We ran a learned potential, on a structure that the potential relaxed and DFT didn't on monoclinic caesium tellurite (Cs2TeO3) in P21/m and found that its equilibrium volume V0 from ML force field relaxation only (no DFT relaxation) is 26.71 Å^3/atom, its E_f (MLIP energy and geometry, not DFT-relaxed) is -1.593 eV per atom and its energy relative to competing phases from a machine-learning potential, on a geometry optimized with the potential but not with DFT is 94 meV atom⁻¹. We ran r²SCAN on orthorhombic LiMn3NaS4 in Fmm2 (remark: the magnetic order is undecided) and found that its magnetic moment is 0.00 Bohr magnetons per atom.